Calculated properties

| Crystal | Symmetry | Case | Theory | Formation energy [eV/atom] |
|---|---|---|---|---|
| CsCr2OsO6 | Cmcm | - | r²SCAN+U | -1.9 |
| BaNiInO4 | R-3 | - | r²SCAN+U | -1.9 |
| Sn₂F | I4₁/amd | no spin | r²SCAN+rVV10 | -1.1 |
| BaYAuTeSe₂ | Cmcm | - | r²SCAN+rVV10 | -1.6 |
| Nb₂FeCo | P4/nmm | - | r²SCAN | 0.1 |
| CrRuAl₃ | P4mm | - | r²SCAN | -0.5 |
| MnFe₂B₂ | Cmmm | - | r²SCAN | -0.3 |
| YRu3P4 | P21/m | - | r²SCAN+rVV10 | -0.7 |
| CuNiHfO4 | P-1 | - | r²SCAN+U | -2.2 |
| Zn₁₁Fe₂O₁₄ | P2/m | - | r²SCAN+U | -1.7 |
| V₂SiSe₅ | C2/m | - | r²SCAN+rVV10 | -0.8 |
| Pt₂HgCd | P4/mmm | - | r²SCAN | -0.2 |
| BaLaO₂ | R3̄m | - | r²SCAN+rVV10 | -3.0 |
| Pt₂SnVSe₆ | Pnnm | - | r²SCAN+rVV10 | -0.6 |
| AuS | C2/m | no spin | r²SCAN+rVV10 | -0.1 |
| monoclinic gadolinium oxyorthosilicate | - | - | r²SCAN | -3.6 |